According to WC, the (110) surface of YScRhPt in P4mm (11.7 Å film) (remark: doubtful: it includes the strain energy of another functional's geometry) has a specific surface energy of 1.32 J/m^2.